First-principles data

α-Al2O3 (R-3c), Ge on Al's site next to a vacancy of Al, charge -1, spin 1/2, about C1 symmetry, nucleus: Al with 6 O at 1.86 to 1.94 Å, 1.89 Å from the atom with the most spin / r2SCAN on HSE06 geometries / quadrupole coupling eQVzz/h of ²⁷Al -3.24 MHz / net spin on the atom (in its Voronoi cell) -0.006 electrons